First-principles data

We ran r²SCAN ΔSCF on Pb on Zn's site in zinc-blende ZnS [F-43m] (charge +2, atom: S with 3 Zn at 2.42 Å and 1 Pb at 2.52 Å, 2.5 Å from the defect) (remark: such values missed their lab check, which had only other elements; less sure, as charge may have moved towards the hole) and found that its S 2p core-level shift (CLS) referenced to the ideal bulk crystal is 1.17 eV and its final-state term of the S 2p CLS (referenced to the defect-free bulk) is -0.45 eV.
When a N–S defect pair (N_C–S_C) in 4H-silicon carbide [P63mc] (4H polytype, charge +1, on the C site with 4 Si at 1.88 to 1.90 Å and the C site with 4 Si at 1.89 Å, atom: S with 4 Si at 2.16 to 2.48 Å, part of the defect) is calculated with r²SCAN ΔSCF (remark: such values missed their lab check, which had only other elements), the S 2p core-level binding energy shift relative to substitutional S on the C site in charge state +2 is -1.00 eV, the initial-state contribution to the S 2p core-level shift relative to substitutional S on the C site in charge state +2 is -0.99 eV and the final-state relaxation contribution to the S 2p BE shift (reference: S on the C sublattice at charge +2) is -0.01 eV.
When a S–S defect pair (S_O–S_O) in monoclinic hafnium oxide (charge 0, on the O site with 3 Hf at 2.04 to 2.14 Å, atom: S with 6 Hf at 2.42 to 3.24 Å, 7 O at 2.64 to 2.92 Å and 1 S at 2.92 Å, part of the defect) is calculated with r²SCAN ΔSCF (remark: such values missed their lab check, which had only other elements), the S 2p core-level binding energy shift relative to substitutional S on the O site in charge state 0 is -0.10 eV, the initial-state contribution to the S 2p core-level shift relative to substitutional S on the O site in charge state 0 is 0.01 eV and the final-state relaxation contribution to the S 2p BE shift (reference: S on the O sublattice at charge 0) is -0.11 eV.
When a C–S defect pair (C_N–S_N) in wurtzite aluminum nitride (charge 0, atom: S with 4 Al at 2.20 to 2.23 Å, part of the defect) is calculated with r²SCAN ΔSCF (remark: such values missed their lab check, which had only other elements), the S 2p core-level binding energy shift relative to substitutional S on the N site in charge state +1 is -0.62 eV, the initial-state contribution to the S 2p core-level shift relative to substitutional S on the N site in charge state +1 is -0.60 eV and the final-state relaxation contribution to the S 2p BE shift (reference: S on the N sublattice at charge +1) is -0.02 eV.
When Ta on W's site next to a vacancy of S in 2H-WS2 [P63/mmc] (2H polytype, at the measured lattice, charge -1, atom: S with 2 W at 2.38 Å and 1 Ta at 2.41 Å, 2.4 Å from the defect) is calculated with PBEsol ΔSCF on r²SCAN geometries (remark: such values missed their lab check, which had only other elements), the S 2p core-level shift (CLS) referenced to the ideal bulk crystal is -0.79 eV.